r²SCAN+U run on CuNa2P2O7 (P2_1/c) finished: Curie Weiss temperature = -0.64 K
DFT-r2SCAN run on NbAlO4 (Pnc2) finished: electron mass (along c) = 3.1 m_e, electron mass (along b) = 5.8 m_e, electron mass (along a) = 14 m_e